DFT results

crystal, space group, case, theory, surface energy [J/m2]
Tl2CdGeTe4, I-42m, "(100) surface, ending in 2 Te over Tl2CdGe", r²SCAN+rVV10, 0.32